Simulation summary

trigonal Pb2NH in P-3m1 was studied in r²SCAN, where its formation enthalpy equals 0.55 eV per atom.
Within SevenNet-l3i5 (machine-learned potential), rhombohedral NaLaTi2O6 in R3 is found to have a formation enthalpy of -3.03 eV per atom.